Calculated properties

Compound	System	Functional	Remark	Result
Al substituting for Sc at the asymmetric 35.4° grain boundary (1 -4 1)/(-11 -4 5) (Σ27) in L12 Al3Sc	most favorable arrangement found at an antisite density of 1.88 nm⁻²	r2SCAN	not checked against measurements	segregation energy from a substitutional site in bulk Al3Sc (negative if bound) (mean per antisite atom) -1.44 eV
Al substituting for Sc at the coincidence interface of Al3Sc(111) with N-terminated TiN(111)	substituting on the most compressed Sc site, one antisite atom per 0.87 nm², matched at 1:4 surface cells, rotated by 0°, TiN strained by -3.4% and -3.4%	r2SCAN	not checked against measurements; an idealized interface, with no sites tried inside the TiN	segregation energy from a substitutional site in bulk Al3Sc (negative if bound) -1.22 eV